First-principles data

Formula, Space group, Case, Functional, Result
MgAl4O7, C2/c, electrons in the conduction band, HSE06 with spin–orbit coupling, "S (600 K, doping 1e+18 cm⁻³) -468 μV/K; S (600 K, doping 1e+19 cm⁻³) -273 μV/K; S (600 K, doping 1e+20 cm⁻³) -106 μV/K"
Ca5SnTe6, C2/m, electrons in the conduction band, r²SCAN with spin–orbit coupling, "S (600 K, doping 1e+18 cm⁻³) -584 μV/K; S (600 K, doping 1e+19 cm⁻³) -387 μV/K; S (600 K, doping 1e+20 cm⁻³) -197 μV/K; S (600 K, doping 1e+21 cm⁻³) -53 μV/K"
LiBa2GaS4, P21/m, holes, r²SCAN with spin–orbit coupling, "S (600 K, doping 1e+18 cm⁻³) 635 μV/K; S (600 K, doping 1e+19 cm⁻³) 437 μV/K; S (600 K, doping 1e+20 cm⁻³) 244 μV/K; S (600 K, doping 1e+21 cm⁻³) 77 μV/K"
Sr5Te4S, I4/mmm, holes, HSE06 with spin–orbit coupling, "S (600 K, doping 1e+18 cm⁻³) 509 μV/K; S (600 K, doping 1e+19 cm⁻³) 314 μV/K; S (600 K, doping 1e+20 cm⁻³) 146 μV/K; S (600 K, doping 1e+21 cm⁻³) 51 μV/K"